1. ZrSnSSe<sub>3</sub> (P3m1), +1% biaxial strain in the (0001) plane: DFT-LDA energy difference ΔE with respect to the unstrained lattice 2.322 meV per atom, average in-plane stress (σ<sub>xx</sub> + σ<sub>yy</sub>)/2 (tensile > 0) 1.462 GPa